Simulation summary

GaAlPSb (R3m, no. 160) by MACE-MPA-0 (machine-learned potential) (remark: without LO-TO splitting) -> highest phonon wavenumber at q = 0 (without LO–TO splitting) 421 cm^-1